With RPBE, we obtain for a single Zn adatom at an A step (with a square microfacet) of Ni(111) (remark: the same calculation in r2SCAN+rVV10 missed its lab check on metal adatoms) an adsorption energy at the step's foot, from the free atom (negative if bound) of -1.641 eV.
Calculations on the band of the Hf-O stretch of O bonded to three Hf and Mo (mixed with the Mo-O stretch of O bonded to three Hf and Mo; one mode per cell) at the reacting site after the step MoCl5 → MoCl4* + Cl* on adsorbate-free (-111) face of monoclinic-phase HfO₂ (1.3 nm² surface cell) with rev-vdW-DF2 (remark: not checked against measurements; the product may have lower forms; less sure, as it couples to atoms that were held) yield an infrared intensity (per cell, field normal to the surface) of 39 km/mol.
With HSE06, we obtain for (V_O + F) near the interface of amorphous Al₂O₃ with overlying orthorhombic Hf₀.₅Zr₀.₅O₂(100) (within non-crystalline Al₂O₃, 0.7 Å from interface no. 1) (remark: one site in one model; a lower structure may be missing; not checked against measurements) a passivation reaction energy (negative if exothermic) exchanging atoms with F2 molecules (Fermi level at mid-gap of orthorhombic Hf0.5Zr0.5O2) of -4.39 eV and a passivation reaction energy (negative if exothermic) from HF, releasing 1/2 H2 (Fermi level at mid-gap of orthorhombic Hf0.5Zr0.5O2) of -1.49 eV.
With r²SCAN, we obtain for a Cu atom occupying a Ga lattice site (CuGa) in CuAu-I ordered InGaAs₂ (μ_tot(q = -1) = 1 μB, μ_tot(q = -2) = 0 μB) (remark: one charge would lose its carrier to a band; such barriers missed their lab check, and real ones can be far lower) a Marcus capture barrier (electron capture at charge -1) of 0.08 eV and a Marcus capture barrier (hole capture at charge -2) of 0.34 eV.
Calculations on P on Si's site next to Zr on Si's site in alpha-quartz SiO2 (P3221) (charge 0, spin 1/2, about C1 symmetry, nucleus: Zr with 5 O at 1.92 to 2.76 Å, part of the defect, 3.15 Å from the atom with the most spin) with r²SCAN on HSE06 geometries (remark: this charge is never the stable one; the isotropic part is numerically unsure by about 3 MHz; the isotropic part lacks core polarization; in a test radical the isotropic part was over 25% off the all-electron value) yield an isotropic ⁹¹Zr hyperfine coupling a of -2.41 MHz.
With HSE06 on r²SCAN+rVV10 geometries, we obtain for a parallel bilayer of H-WTe2 on SnS2 in AbC BcB stacking (sites lettered from the bottom, anions in capitals, strained to a common lattice) (remark: not checked against measurements) a valence band maximum relative to the vacuum above (at K) of -5.064 eV, a share of the valence band maximum on layer 1 from the bottom of 0.00 %, a share of the valence band maximum on layer 2 from the bottom of 100 %, a conduction band minimum relative to the vacuum above (at M) of -4.768 eV, a share of the conduction band minimum on layer 1 from the bottom of 96 % and a share of the conduction band minimum on layer 2 from the bottom of 4 %.
Calculations on Li on Al's site in Al2SbAs (P-4m2) (an ordered alloy, with the pure elements as reservoirs) with r²SCAN+rVV10 with HSE06 band edges (remark: not checked against measurements) yield a formation energy with Fermi level in mid gap of 1.01 eV and a most stable charge with Fermi level in mid gap of -1 e.
With HSE06, we obtain for vanadium (V, which isn't a vacancy) on Hf's site in HfSiO4 (I41/amd) (charge -2, spin 3/2, about C2v symmetry, nucleus: Si with 4 O at 1.60 to 1.64 Å, 3.73 Å from the atom with the most spin, mean of 2 alike) a net spin on the atom (in its Voronoi cell) of 0.005 electrons, a net s spin on the atom (in its PAW sphere) of 0.002 electrons, a net p spin on the atom (in its PAW sphere) of 0.002 electrons and a net d spin on the atom (in its PAW sphere) of 0.001 electrons.
Calculations on a complex of an Y atom occupying a La lattice site and an Y atom occupying a La lattice site (YLa–YLa) in hexagonal La₂O₃ (charge -1, spin 1/2, about C1 symmetry, nucleus: Y with 7 O at 2.22 to 2.95 Å, part of the defect, 5.26 Å from the atom with the most spin) with PBEsol on HSE06 geometries (remark: the defect's images may have set the spin's place) yield a net spin on the atom (in its Voronoi cell) of 0.043 electrons.
With RPBE//rev-vdW-DF2, we obtain for NbBr₅* on Si-terminated NbSi₂(10-12) precovered with 13.7 Si*/nm² (supercell area of 1.53 nm²) (remark: the same calculation in rev-vdW-DF2 missed its lab check on clean surfaces; the surface itself rearranges; an adsorbed state may be short-lived; it may split as it lands; the layer has a lower arrangement that the search missed) a change in adsorption energy from the clean surface (positive if weaker) of 0.76 eV.
With harmonic transition-state theory on RPBE//rev-vdW-DF2, we obtain for *CH₂CH → *C₂H₂ + *H over Rh(100) a log10 of the forward rate constant in s⁻¹ (200 °C) of 12.5, a log10 of the forward rate constant in s⁻¹ (300 °C) of 12.6, a log10 of the forward rate constant in s⁻¹ (400 °C) of 12.7 and a log10 of the backward rate constant in s⁻¹ (300 °C, per site at unit coverages) of 6.8.
With RPBE on r²SCAN+rVV10 geometries, we obtain for a short-circuited V(111)/Hf₀.₅Zr₀.₅O₂(001)/V(111) capacitor with a polar Pca2_1 film (t_FE = 8 cation layers, cation-ordered, V (bcc) strained to the FE, abrupt interfaces, single domain, P referenced to Fm-3m fluorite) (remark: the same calculation in HSE06 missed its lab check; an electrode reconstructed) an electron barrier (interface that the polarization points away from) of 0.92 eV, an electron barrier (interface that the polarization points toward) of 1.13 eV, a hole barrier (interface that the polarization points away from) of 3.23 eV and a hole barrier (interface that the polarization points toward) of 3.02 eV.